Task: estimate the DFT-PBEsol result for neutral Co_Mn (site 2 of 2) in Mn6IrCo in P-6m2 (pure-element reservoirs, 24-atom supercell).
Answer: energy of formation 0.03 eV

Task: estimate the hybrid DFT (HSE06) result for a neutral Pt vacancy (next to 8 Al, 1 Ni and 5 Pt) in IrPt2Ni3Al6 in P4mm (48-atom cell, from the pure elements) (remark: doubtful: it includes the strain energy of another functional's geometry).
Answer: energy of formation 1.58 eV

Q: What does rev-vdW-DF2 give for neutral Va_In (site 1 of 2) in YScIn2N4 in P2/m (pure-element reservoirs, 32-atom supercell) (remark: doubtful: it includes the strain energy of another functional's geometry)?
A: The energy of formation is 5.13 eV.

Q: What does rev-vdW-DF2 give for neutral Sc_i in MgSc2Br6 in C2/m (pure-element reservoirs, 27-atom supercell) (remark: doubtful: it includes the strain energy of another functional's geometry)?
A: The energy of formation is 1.53 eV.